First-principles data

[r²SCAN] bismuth oxysulfide in Pnnm, +1.5% biaxial (100) strain at constant perpendicular cell length: energy difference ΔE with respect to the unstrained lattice = 3.749 meV atom⁻¹, mean in-plane normal stress in the tension-positive convention = 2.383 GPa
[r²SCAN+rVV10] InNi8CuSn2 in P3m1: electronic DOS in a window of about ±0.4 eV centered on the Fermi energy = 0.790 states/eV per atom
[DD-r²SCANH] C2H8N6NiS2 in P21/c, at 1 GPa: calculated minimum vertical band gap = 4.820 eV
[PBEsol] Sn3Hg3S2Te4 in Pm: formation enthalpy = -0.2 eV atom⁻¹
[rVV10] Si2HCl5 in P21/c, at 1 GPa: lowest q = 0 optical phonon frequency ν_opt (minus sign if imaginary) = 19.72 cm-1
[PET-OMat-S (machine-learned potential)] NiGeF4 in C2/c (remark: without LO-TO splitting): highest-frequency Γ mode without LO–TO splitting = 427 cm-1
[HSE06+D3] C14H14N4O6 in P-1: calculated band gap = 3.6 eV
[r²SCAN] V11Mn in Immm: bulk modulus B_0 = 202 GPa
[LDA] CaK2Se2 in P-3m1: volume = 29 A^3/atom
[MN15-L] Zn3Se2Te in I-4m2: hole effective mass m_h* harmonically averaged over directions = 0.283 m0, median photon energy hν for optical transitions = 5.455 eV
[r²SCAN] Al7NP3As3 in R3m: calculated band gap = 0.6 eV
[r²SCAN] Na2Zn2AsP in P-4m2: volume = 19 A^3/atom
[optB88-vdW] CaLaPt2Si4 in Amm2: electronic DOS in a window of about ±0.2 eV centered on the Fermi energy = 0.416 states/eV per atom
[HSE06] Hf2Cu2GeSiSb2 in P-4m2: bulk modulus B_0 = 108 GPa
[vdW-DF] LiScPb2O6 in R3: volume = 14 A^3/atom
[PBEsol] TlHgBr3 in Pm-3m: volume = 33 A^3/atom